Computed values

r2SCAN, quasi-harmonic to first order predicts that chalcopyrite MgSnP2 has a r²SCAN linear thermal expansion coefficient αc at room temperature of 3.7 ppm/K.
r2SCAN, quasi-harmonic to first order gives chalcopyrite ZnGeP2 [I-42d] a r²SCAN linear thermal expansion coefficient αc at room temperature of 4.9 ppm/K. Experimentally, it has a linear thermal expansion coefficient of 5 10⁻⁶/K (tetragonal, single crystal, along c).
r2SCAN, quasi-harmonic to first order predicts that orthorhombic ordered Sn0.75Ge0.25O2 [Immm] has a r²SCAN linear thermal expansion coefficient αc at room temperature of 5.2 ppm/K.
r2SCAN, quasi-harmonic to first order gives rhombohedral ordered Mg2Ge0.5Si0.5 [R-3m] a r²SCAN linear thermal expansion coefficient αc at room temperature of 14.5 ppm/K.
r2SCAN, quasi-harmonic to first order gives X2-Sc2SiO5 [C2/c] a r²SCAN linear thermal expansion coefficient αc at room temperature of 3.5 ppm/K. In the lab, Sc2SiO5 (C2/c) shows a linear thermal expansion coefficient of 6.65 10⁻⁶/K (ceramic, 298 to 1723 K).
r2SCAN, quasi-harmonic to first order predicts that Ruddlesden–Popper Ba3Zr2O7 has a r²SCAN linear thermal expansion coefficient αc at room temperature of 10.5 ppm/K.
r2SCAN, quasi-harmonic to first order predicts that InAlO3 [P63/mmc] has a r²SCAN linear thermal expansion coefficient αc at room temperature of 2.5 ppm/K.
r2SCAN, quasi-harmonic to first order predicts that rhombohedral Ba2Hf7O16 [R-3] has a r²SCAN linear thermal expansion coefficient αc at room temperature of 6.4 ppm/K.